DFT results

compound & functional & remark & reaction energy from total electronic energies [eV] & free energy change of the reaction at 200 °C, 1 bar of each gas [eV] & free energy change of the reaction at 300 °C, 1 bar of each gas [eV] & free energy change of the reaction at 400 °C, 1 bar of each gas [eV] \\
\hline
MoF$_6$(g) + 6 Al(CH$_3$)$_3$(g) → Mo(s) + 6 Al(CH$_3$)$_2$F(g) + 3 C$_2$H$_6$(g) & rev-vdW-DF2 & this method missed its lab check, putting depositions too far uphill & -9.05 & -9.84 & -10.05 & -10.25 \\